Simulation summary

[r²SCAN ΔSCF on r²SCAN+rVV10 geometries] (OH + H)/Si(100)-(2×1) (one pair per dimer, all OH on one side of the row), C atom (in C4F5; bonded to 2 C, and to Si of the surface) of reacted hexafluorobutadiene (split into C4F5 (on Si) and F (on Si)), at a coverage of 0.85/nm² (remark: not checked against measurements; other products may be lower): core-level C 1s binding-energy shift (relative to C bonded to 2 C and F in gaseous C4F6) = -4.78 eV, initial-state part of the C 1s shift (relative to C bonded to 2 C and F in gaseous C4F6) = -2.61 eV, final-state (screening) part of the C 1s shift (relative to C bonded to 2 C and F in gaseous C4F6) = -2.17 eV
[PBEsol ΔSCF on r²SCAN+rVV10 geometries] amorphous SiO2 with 4.1 OH groups/nm², C atom (in C8H11O2Si; bonded to H and 2 C; one of 5 alike) of the adsorbed product of the step O-H* + SiPh(OMe)3 → O-SiPh(OMe)2* + MeOH, at a coverage of 0.69/nm² (remark: not checked against measurements; one small patch, and a learned potential made the glass; the surface is metastable, as it has a lower form; the product may have lower forms): core-level C 1s binding-energy shift (relative to C bonded to H and 2 C in gaseous SiPh(OMe)3, 1.39 and 1.40 Å from its heavy neighbours) = -0.33 eV
[PBEsol ΔSCF on r²SCAN+rVV10 geometries] clean (0001) surface of ruthenium, C atom (in C2H6NSi; bonded to 3 H and N; one of 2 alike) of reacted SiH3(NMe2) (split into C2H6NSi (on Ru) and 3 × H (on Ru)), at a coverage of 0.99/nm² (remark: not checked against measurements; other products may be lower; the hole is probably overscreened in this small cell; a charge-transfer final state, so the main line may lie higher): core-level C 1s binding-energy shift (relative to C bonded to 3 H and N in gaseous SiH3(NMe2), after adding the adsorbate-free surface's work function) = -0.65 eV
[RPBE ΔSCF on r²SCAN+rVV10 geometries] clean (110) surface of tungsten, C atom (bonded to H and 2 C, and to W of the surface; C-C 1.44 to 1.46 Å, C-surface W 2.51 Å) of intact adsorbed pyridine, at a coverage of 0.88/nm² (remark: not checked against measurements): core-level C 1s binding-energy shift (relative to C bonded to H and 2 C in gaseous pyridine, 1.39 and 1.39 Å from its heavy neighbours, after adding the adsorbate-free surface's work function) = -1.66 eV
[r²SCAN ΔSCF on r²SCAN+rVV10 geometries] clean (001) face of TiSi2 in the C54 structure, C atom (in CO; bonded to O, and to 2 Si and Ti of the surface) of reacted CoCp(CO)2 (split into C5H5Co (on Si and Ti), CO (on Ti) and CO (on Si and Ti)), at a coverage of 0.64/nm² (remark: not checked against measurements; the thin slab distorts; the surface is metastable, as it has a lower form; other products may be lower): C 1s binding energy shift vs. C bound to O and Co in gaseous CpCo(CO)2 (adsorbate-free surface's work function added) = -5.27 eV, initial-state part of the C 1s shift (relative to C bonded to O and Co in gaseous CoCp(CO)2, after adding the adsorbate-free surface's work function) = -1.54 eV, final-state (screening) part of the C 1s shift (relative to C bonded to O and Co in gaseous CoCp(CO)2, after adding the adsorbate-free surface's work function) = -3.73 eV
[RPBE ΔSCF on r²SCAN+rVV10 geometries] clean (110) surface of molybdenum, C atom (in C2H5; bonded to 3 H and C, and to Mo of the surface; one of 2 alike) of the adsorbed product of the step ZnEt* → Zn* + Et* (earlier: ZnEt2 dissociates at its bond to Et), at a coverage of 0.89/nm² (remark: not checked against measurements; the product may have lower forms): binding-energy shift of the C 1s XPS peak, vacuum-referenced by adding the adsorbate-free surface's work function, relative to C attached to 3 H and one C in gas-phase ZnEt2 = -0.77 eV
[r²SCAN ΔSCF on r²SCAN+rVV10 geometries] clean (111) surface of copper, C atom (bonded to 3 H and C; 2.9 Å above the adsorbate-free surface's top heavy atom) of intact adsorbed AlEt3, at a coverage of 1.14/nm² (remark: not checked against measurements): core-level C 1s binding-energy shift (relative to C bonded to 3 H and C in gaseous AlEt3, after adding the adsorbate-free surface's work function) = -1.22 eV, initial-state part of the C 1s shift (relative to C bonded to 3 H and C in gaseous AlEt3, after adding the adsorbate-free surface's work function) = 1.12 eV, final-state (screening) part of the C 1s shift (relative to C bonded to 3 H and C in gaseous AlEt3, after adding the adsorbate-free surface's work function) = -2.34 eV
[RPBE ΔSCF on r²SCAN+rVV10 geometries] bare TiN(100), C atom (in C4F5; bonded to C and 2 F; one of 2 alike) of reacted hexafluorobutadiene (split into C4F5 (on Ti) and F (on Ti)), coverage 0.86 per nm² (remark: not checked against measurements; other products may be lower): C 1s CLS (reference: C bonded to 2 F and C in C4F6 gas, adsorbate-free surface WF added) = -4.95 eV
[PBEsol ΔSCF on r²SCAN+rVV10 geometries] hydroxylated (-111) surface of monoclinic HfO2 with 2.3 terminal and 2.3 bridging OH groups per nm², C atom (in C10H24MoN3; bonded to N and 3 C; C-N 1.44 Å, C-C 1.53 to 1.54 Å) of the adsorbed product of the step O-H* + Mo(NtBu)2(NMe2)2 → O-Mo(NtBu)2(NMe2)* + HNMe2, at a coverage of 0.76/nm² (remark: not checked against measurements; the product may have lower forms): core-level C 1s binding-energy shift (relative to C bonded to N and 3 C in gaseous Mo(NtBu)2(NMe2)2) = 0.30 eV
[PBEsol ΔSCF on r²SCAN+rVV10 geometries] bare, unpassivated NiSi(010) (space group No. 62, Pnma setting, b shortest), C atom (in C10H10Ru; bonded to H, 2 C and Ru; one of 8 alike) of reacted RuCp2 (rearranged), at a coverage of 0.89/nm² (remark: not checked against measurements; the thin slab distorts; the surface is metastable, as it has a lower form; other products may be lower): C 1s CLS (reference: C bonded to H, 2 C and Ru in RuCp2 gas, adsorbate-free surface WF added) = -0.05 eV
[HSE06 ΔSCF on r²SCAN geometries] alpha-alumina, C_i defect, charge +4, atom: C with 4 O at 1.37 to 1.43 Å and 2 Al at 2.18 to 2.24 Å, part of the defect (remark: such values missed their lab check; metastable, as the same atoms form a lower defect): C 1s core-level binding energy shift relative to substitutional C on the Al site in charge state +1 = 1.95 eV
[r²SCAN ΔSCF on r²SCAN+rVV10 geometries] Ir(111) slab with a p(2×2) array of O adatoms in threefold fcc positions (¼ monolayer), C atom (bonded to O and S, and to Ir of the surface) of intact adsorbed COS, at a coverage of 0.98/nm² (remark: not checked against measurements; at best metastable, as a reacted form is lower): ΔBE(C 1s) vs. C bonded to O and S in COS(g), bare-surface work function added = -4.12 eV, initial-state part of the C 1s shift (relative to C bonded to O and S in gaseous COS, after adding the adsorbate-free surface's work function) = -0.21 eV, final-state (screening) part of the C 1s shift (relative to C bonded to O and S in gaseous COS, after adding the adsorbate-free surface's work function) = -3.91 eV
[HSE06 ΔSCF on r²SCAN+rVV10 geometries] hydroxylated monoclinic ZrO2(-111), with 4.5 bridging OH per nm², C atom (in C3H7Cl2Si; bonded to 2 H and 2 C) of reacted Si(nPr)Cl3 (split into C3H7Cl2Si (on O and Zr) and Cl (on Zr)), coverage 0.75 per nm² (remark: not checked against measurements; other products may be lower): core-level C 1s binding-energy shift (relative to C bonded to 2 H and 2 C in gaseous Si(nPr)Cl3) = -1.85 eV
[PBEsol ΔSCF on r²SCAN+rVV10 geometries] clean cubic TaN(100) in a distorted geometry, C atom (in C4F6; bonded to 2 F and 2 C; one of 2 alike) of reacted octafluorocyclobutane (split into C4F6 (on Ta) and 2 × F (on Ta)), at a coverage of 0.65/nm² (remark: not checked against measurements; the thin slab distorts; the surface is metastable, as it has a lower form; the slab is probably too thin, so it may be 0.4 eV off; other products may be lower): core-level C 1s binding-energy shift (relative to C bonded to 2 F and 2 C in gaseous C4F8, after adding the adsorbate-free surface's work function) = -2.83 eV
[PBEsol ΔSCF on r²SCAN+rVV10 geometries] Si3N4(0001) (β phase, NH2: 6.0 nm⁻², NH: 6.0 nm⁻²), C atom (in C2H5Zn; bonded to 2 H, C and Zn) of the adsorbed product of the step N-H* + ZnEt2 → N-ZnEt* + C2H6, at a coverage of 0.67/nm² (remark: not checked against measurements; the product may have lower forms): core-level C 1s binding-energy shift (relative to C bonded to 2 H, C and Zn in gaseous ZnEt2) = -2.02 eV
[PBEsol ΔSCF on HSE06 geometries] 4H-SiC with a nitrided SiO2 dielectric on its polar faces, C atom (bonded to 4 Si at 1.74 to 1.85 Å; 2.2 Å from the defect's centre; 1.8 Å into the 4H-SiC from the interface at the Si face (0001) of 4H-SiC) at a C dangling bond (backed by three Si, a C adatom over a second-layer C) (charge 0; spin moment 1 μB; 0.4 Å into the amorphous SiO2 from the interface at the Si face (0001) of 4H-SiC) in a stack (remark: atoms' shifts narrowly missed their lab check; one small model of the interface; the mean of any spin-split line): C 1s binding energy shift with respect to the same atom without the defect = 0.30 eV
[HSE06 ΔSCF on r²SCAN+rVV10 geometries] clean GaAs(110), C atom (in C2H5; bonded to 2 H and C, and to Ga of the surface) of reacted ZnEt2 (split into C2H5Zn (on As) and C2H5 (on Ga)), at a coverage of 0.74/nm² (remark: not checked against measurements; other products may be lower): core-level C 1s binding-energy shift (relative to C bonded to 2 H, C and Zn in gaseous ZnEt2) = -1.36 eV
[PBEsol ΔSCF on r²SCAN+rVV10 geometries] adsorbate-free (111) surface of CoSi2 with Si/Co/Si as its top three atomic layers, C atom (bonded to 3 H and N) of intact adsorbed MeNH2, at a coverage of 0.91/nm² (remark: not checked against measurements): core-level C 1s binding-energy shift (relative to C bonded to 3 H and N in gaseous MeNH2, after adding the adsorbate-free surface's work function) = -0.25 eV
[r²SCAN ΔSCF] C (space group Fd-3m), Al on C's site next to N on C's site, charge 0, atom: C with 3 C at 1.50 to 1.51 Å and 1 Al at 1.76 Å, 1.8 Å from the defect (remark: such values missed their lab check): C 1s core-level shift relative to the perfect crystal = -2.22 eV, C 1s BE shift due to initial-state effects, relative to the perfect lattice = -2.36 eV, screening contribution to the C 1s binding-energy shift with respect to the pristine crystal = 0.14 eV
[RPBE ΔSCF on r²SCAN+rVV10 geometries] bare NiAl(110), C atom (bonded to N and 3 C) of intact adsorbed tBuNH2, coverage 1.08 per nm² (remark: not checked against measurements; the hole is probably overscreened in this small cell): core-level C 1s binding-energy shift (relative to C bonded to N and 3 C in gaseous tBuNH2, after adding the adsorbate-free surface's work function) = -0.10 eV
[PBEsol ΔSCF on r²SCAN geometries] 4H-silicon carbide, N_C defect, 4H polytype, charge +1, on the C site with 4 Si at 1.88 to 1.90 Å, atom: C with 4 Si at 1.86 to 1.91 Å, 3.1 Å from the defect (remark: such values missed their lab check): C 1s XPS chemical shift vs. the equivalent site in the defect-free crystal = 0.49 eV, C 1s XPS chemical shift vs. the mean of all carbon sites in the defect-free crystal = 0.52 eV